DFT results

| formula | space group | functional | density of states at the Fermi energy [per eV per atom] |
|---|---|---|---|
| niobium iridium boride Nb₂IrB₂ | No. 71 | r²SCAN | 0.49 |
| Hf2Rh2Sn | P4/mbm | r²SCAN | 0.26 |
| CuAlAsO | No. 129 | r²SCAN | 0.18 |
| beta-LiSn | - | r²SCAN | 0.24 |
| silver nickel plutonium oxide AgNiPuO₆ | No. 163 | r2SCAN+U | 0.13 |
| potassium strontium actinium oxide K₂SrAcO₄ | No. 10 | r²SCAN | 0.47 |
| Y₄PTe₃ | No. 139 | r2SCAN+rVV10 | 0.39 |
| chromium nickel antimonide CrNi₉Sb₂ | No. 123 | r²SCAN | 0.72 |
| holmium rhodium boride HoRh₃B₂ | No. 191 | r²SCAN | 0.35 |
| LaAg₈Ga₄ intermetallic | No. 139 | r²SCAN | 0.33 |
| W2Mn3Co | R-3m | r²SCAN | 0.80 |
| Ca₂Cu₃Al intermetallic | No. 194 | r²SCAN | 0.47 |